AsIn$_2$P (Ama2) / PBE+D3 (remark: doubtful: it includes the strain energy of another functional's geometry) / E − E(I-42d ordering): 3.409 meV atom⁻¹
cadmium germanium arsenide (Cm) / PET-OMAD-S (machine-learned potential) / E − E(I-42d ordering): 103.7 meV atom⁻¹